{"compound": "CuAg", "space_group": "P2_1/m", "method": "r2SCAN", "bulk modulus B0 [GPa]": 125}
{"compound": "HfVSn2S8", "space_group": "P3m1", "system": "+1% biaxial strain in the (0001) plane, other dimensions held", "method": "MVS", "density of electronic states g(E) within roughly 0.4 eV on either side of the Fermi level [states/eV per atom]": 0.250, "spin polarization near the Fermi level [%]": 86.47, "maximum site-projected spin moment [μ_B]": 1.314}